DFT results

Langmuir–Hinshelwood step cyclo[C(CH)CCCCHCH](a) + O(a) → cyclo[C(C)CCCCHCH](a) + OH(a) over Ru(10-15) by r²SCAN+rVV10//rev-vdW-DF2 (remark: not checked against measurements) -> ΔE of reaction with adsorbates at infinite separation 0.29 eV
conversion of the ring species cyclo[CCHCHCHCHCH]* to cyclo[CCCHCHCHCH]* with release of H* onto Mo(110) by r²SCAN+rVV10//rev-vdW-DF2 (remark: not checked against measurements) -> ΔE of reaction with adsorbates at infinite separation -0.38 eV